Simulation summary

When C₁₀H₁₆MoN₆ (space group P-1) is calculated with r2SCAN+rVV10, the average partial charge on molybdenum by Bader partitioning is 1.31 e, the average partial charge on carbon by Bader partitioning is 0.60 e, the average partial charge on nitrogen by Bader partitioning is -1.26 e and the average partial charge on hydrogen by Bader partitioning is 0.01 e.
When Cu₂CaTl₃F₉ (space group C2) is calculated with r2SCAN+U, the average partial charge on thallium by Bader partitioning is 0.88 e, the average partial charge on calcium by Bader partitioning is 1.67 e, the average partial charge on copper by Bader partitioning is 1.44 e and the average partial charge on fluorine by Bader partitioning is -0.80 e.
When AlAuSc₂ (space group Amm2) is calculated with r²SCAN, the average partial charge on scandium by Bader partitioning is 1.51 e, the average partial charge on gold by Bader partitioning is -2.43 e and the average partial charge on aluminum by Bader partitioning is -0.59 e.
When TiNi15Sn4 (space group P4/mmm) is calculated with r²SCAN, the average partial charge on titanium by Bader partitioning is 1.46 e, the average partial charge on nickel by Bader partitioning is -0.25 e and the average partial charge on tin by Bader partitioning is 0.57 e.
We ran r²SCAN on AlAu₄Ag₂Ba₂ (space group I4/mmm) and found that its average partial charge on barium by Bader partitioning is 1.36 e, its average partial charge on silver by Bader partitioning is -0.28 e, its average partial charge on gold by Bader partitioning is -0.95 e and its average partial charge on aluminum by Bader partitioning is 1.63 e.
When AgC2S2O6F6 (space group P-1) is calculated with r2SCAN+rVV10, the average partial charge on silver by Bader partitioning is 1.20 e, the average partial charge on carbon by Bader partitioning is 1.91 e, the average partial charge on sulfur by Bader partitioning is 3.42 e, the average partial charge on oxygen by Bader partitioning is -1.32 e and the average partial charge on fluorine by Bader partitioning is -0.66 e.
When Cu₂ICl₃ (space group Pm) is calculated with r2SCAN+U+rVV10, the average partial charge on copper by Bader partitioning is 0.86 e, the average partial charge on iodine by Bader partitioning is -0.13 e and the average partial charge on chlorine by Bader partitioning is -0.53 e.
When BiCaRbCl₆ (space group P-31c) is calculated with r2SCAN+rVV10, the average partial charge on rubidium by Bader partitioning is 0.89 e, the average partial charge on calcium by Bader partitioning is 1.60 e, the average partial charge on bismuth by Bader partitioning is 1.77 e and the average partial charge on chlorine by Bader partitioning is -0.71 e.
When calcium scandium oxide (CaSc₂O₄) (space group Fd-3m) is calculated with r²SCAN, the average partial charge on calcium by Bader partitioning is 1.57 e, the average partial charge on scandium by Bader partitioning is 2.08 e and the average partial charge on oxygen by Bader partitioning is -1.43 e.
When Zn₂MgCa₇ (space group I4/mmm) is calculated with r²SCAN, the average partial charge on calcium by Bader partitioning is 1.14 e, the average partial charge on magnesium by Bader partitioning is -2.39 e and the average partial charge on zinc by Bader partitioning is -2.81 e.
When RhZrMg (space group P4/nmm) is calculated with r²SCAN, the average partial charge on magnesium by Bader partitioning is 1.45 e, the average partial charge on zirconium by Bader partitioning is 0.97 e and the average partial charge on rhodium by Bader partitioning is -2.37 e.
When zinc aluminum selenide (ZnAl₂Se₄) (space group Pm) is calculated with r2SCAN+rVV10, the average partial charge on zinc by Bader partitioning is 0.82 e, the average partial charge on aluminum by Bader partitioning is 2.21 e and the average partial charge on selenium by Bader partitioning is -1.31 e.